crystal & case & method & remark & result \\
\hline
thermal TiBr$_4$–SiCl$_4$–H$_2$ ABC ALD cycle for TiSi$_2$ on the Si/Ti-terminated (131) face of C54-TiSi$_2$ (a < b < c) & doses: 10 Pa for 2 s then 100 Pa for 10 s then 100 Pa for 10 s, with 5 s purges & a mean-field microkinetic model on rev-vdW-DF2 (worse than guessing on published processes) & this model missed its lab check; some by-products' volatility is assumed; no growth of TiSi2; that may be false, as this functional puts deposition too far uphill & net Si loading per cycle at T = 100 °C 0.00 atoms/nm²; net Ti loading per cycle at T = 100 °C 0.00 atoms/nm²; net Si loading per cycle at T = 200 °C 0.012 atoms/nm²; net Ti loading per cycle at T = 200 °C 0.00 atoms/nm²; net Si loading per cycle at T = 300 °C 0.0050 atoms/nm²; net Ti loading per cycle at T = 300 °C 0.00 atoms/nm² \\
thermal ALD of ZrSi2 on Si-terminated ZrSi2(021) (axes c < a < b) from ZrCp2Cl2, then SiH2Cl2 & doses: 10 Pa for 2 s then 100 Pa for 10 s, with 5 s purges & a mean-field microkinetic model on RPBE//rev-vdW-DF2 (worse than guessing on published processes) & this model missed its lab check; the model has no sink for the precursor's carbon, so any that stays limits growth; some by-products' volatility is assumed; no growth of ZrSi2; that may be false, as this functional puts deposition too far uphill; not yet steady & net Si loading per cycle at T = 400 °C 0.0052 atoms/nm²; net Zr loading per cycle at T = 400 °C 0.00 atoms/nm² \\